Calculated properties

DFT (PBE) gives MgSi3 in P-6m2 a formation energy of 0.38 eV/atom.
SevenNet-l3i5 (machine-learned potential) predicts that Al3 As1 B1 Sb3 in R3m has a volume of 25.7 Å³/atom.